Simulation summary

Task: estimate the transition-state theory on optB88-vdW//r2SCAN+rVV10 result for the reaction Si-H* + SiMe3(NMe2) → Si-NMe2* + SiHMe3 (SiMe3(NMe2) = (dimethylamino)trimethylsilane) on β-Si3N4(0001) functionalized with Si-H (6.0 nm⁻²) and NH (6.0 nm⁻²) (supercell area 1.50 nm², p_gas = 10 Pa) (remark: r2SCAN+rVV10 missed its lab check on sticking probabilities; with estimated vibrations).
Answer: Arrhenius parameter Ea for the rate constant from the adsorbed state at 250 °C 2.24 eV, log k (base 10, k in s⁻¹) for the surface reaction from the adsorbed state at 250 °C -11.4, log10 of the reverse rate constant in s⁻¹ at 250 °C -8.2 and log10 of the reactive uptake coefficient at 250 °C -23.1

Q: What does transition-state theory on rev-vdW-DF2//r2SCAN+rVV10 give for the reaction OH* + triazole → C2H2N3* + H2O (triazole = 1,2,4-triazole) on a-SiO2 (4.1 OH/nm²) (supercell area 1.45 nm², p_gas = 10 Pa) (remark: this method missed its lab check on sticking probabilities; one patch of a glass that a learned potential made; the slab has a lower form)?
A: The Arrhenius parameter Ea for the rate constant from the adsorbed state at 250 °C is 1.36 eV, the log k (base 10, k in s⁻¹) for the surface reaction from the adsorbed state at 250 °C is -1.6, the log10 of the reverse rate constant in s⁻¹ at 250 °C is 6.4 and the log10 of the reactive uptake coefficient at 250 °C is -8.6.

Q: What does transition-state theory on optB88-vdW//r2SCAN+rVV10 give for the reaction Hf(NEtMe)4 → C12H31HfN4* + H* (by C-H scission; Hf(NEtMe)4 = tetrakis(ethylmethylamido)hafnium) at a full inhibitor layer of aniline (bound by aniline → C6H6N* + ½ H2; 1.9 per nm²), less one molecule per cell, on clean Ru(0001) surface (supercell area 1.57 nm², p_gas = 10 Pa) (remark: not checked against measurements; with estimated vibrations)?
A: The Arrhenius parameter Ea for the rate constant from the adsorbed state at 250 °C is 0.62 eV, the log k (base 10, k in s⁻¹) for the surface reaction from the adsorbed state at 250 °C is 7.1, the log10 of the reverse rate constant in s⁻¹ at 250 °C is 6.9 and the log10 of the reactive uptake coefficient at 250 °C is 0.0.

Task: estimate the transition-state theory on ωB97M-V//r2SCAN+rVV10 result for the reaction [C6H5S]* + Hf(NMe2)4 → NMe2* + [C6H5S]Hf(NMe2)3 (Hf(NMe2)4 = tetrakis(dimethylamido)hafnium) at a full inhibitor layer of benzenethiol (bound by PhSH + OH* → C6H5S* + H2O; 4.2 per nm²), less one molecule per cell, on amorphous HfO2 with 6.7 OH per nm² (1.19 nm² cell, gas at 10 Pa) (remark: not checked against measurements; from a constrained structure, not a true saddle; one patch of a glass that a learned potential made; the true top may be higher; with estimated vibrations).
Answer: Arrhenius parameter Ea for the rate constant from the adsorbed state at 250 °C 0.16 eV, log k (base 10, k in s⁻¹) for the surface reaction from the adsorbed state at 250 °C 7.6 and log10 of the reactive uptake coefficient at 250 °C -2.3